{"formula": "ordered In0.25Ga0.75Te", "sg": "P3m1, #156", "case": "Cl on the Te site (site 2 of 4), 6.25% Cl-doped", "xc": "PBE+D3(BJ)", "remark": "doubtful: the moment doesn't fit the electron count, so bands are partly filled on this k-mesh", "net spin moment of the cell [μB]": 0.712, "largest spin moment on one atom [μB]": 0.045}
{"formula": "Mg2TiGeO6", "sg": "R3, #146", "case": "neutral Mg monovacancy (site 1 of 2), 40-atom supercell", "xc": "PBE", "net spin moment of the cell [μB]": 2, "largest spin moment on one atom [μB]": 0.248}
{"formula": "rutile magnesium fluoride", "case": "neutral Mg monovacancy, biaxial ε_∥ = +1.5% on (001), 24 atoms/cell", "xc": "revPBE", "net spin moment of the cell [μB]": 1.999, "largest spin moment on one atom [μB]": 0.295}
{"formula": "In2Ga2S3Se", "sg": "Pm", "case": "Pb substituting for In (next to 1 Ga, 2 S and 1 Se), 1 in 8", "xc": "PBEsol", "net spin moment of the cell [μB]": 1, "largest spin moment on one atom [μB]": 0.235}